Simulation summary

DFT-r2SCAN gives Cs2SrPb2Se4 in C2/m a unit-cell edge length a of 19.09 Å, a lattice constant b of 4.357 Å and a lattice parameter c of 9.076 Å. GFN1-xTB (tight binding) predicts that ordered ZrS₀.₄Se₁.₆ in C2/m, No. 12 (remark: doubtful: it relaxed to a cell whose proportions differ from the given one's by over 8%) has a theoretical HOMO-LUMO gap of 0.064 eV. DFT-r2SCAN gives tavorite-type HFeSO5 in C2/c (remark: not the ground state) a theoretical largest gap near E_F of 0.974 eV and a theoretical HOMO-LUMO gap of 0.974 eV. MACE-MPA-0 (machine-learned potential) predicts that Zn₂ZrHf₅O₂ in Amm2, No. 38 has a volume of 16.4 Å³ per atom. HSEsol predicts that HfSc₂Mg in P4/mmm, No. 123 has a density of states within about 0.4 eV of the Fermi energy of 0.725 states/eV per atom. DFT-PBEsol predicts that indium on the silver site in Ag₃AuPt₂ in P3̄m1, No. 164 (site fraction 1/18) has a density of states within about 0.4 eV of the Fermi energy of 0.398 states/eV per atom. r2SCAN+rVV10 gives Al₂Ga₃P₄Sb in Imm2, No. 44 a volume of 21.8 Å³ per atom. DFT-PBEsol gives Co₆Ta₂B in Fm3̄m, No. 225 a density of states within about 0.4 eV of the Fermi energy of 0.581 states/eV per atom, a degree of spin polarisation around E_F of -13.56 % and a maximum spin magnetic moment on a single atom of 0.156 μB. DFT-r2SCAN gives an Ag₅Au(101) slab in P4/mmm, No. 123 (11.2 Å thick) (remark: doubtful) a density of states within about 0.2 eV of the Fermi energy of 0.248 states/eV per atom. BEEF-vdW predicts that the (100) surface of Sc2ZrIn in I4/mmm (13.1 Å film) has a density of states within about 0.2 eV of the Fermi energy of 1.627 states/eV per atom. DFT (LDA) predicts that Ir₄P₅N₃ in P1, No. 1 (remark: doubtful: the gap is so narrow that the bands may be inverted) has a direction-averaged hole mass m_h (harmonic mean) of 0.292 m_e. DFT-PBEsol gives Sc₂SbSe in C2/m, No. 12 a bulk modulus B of 79 GPa.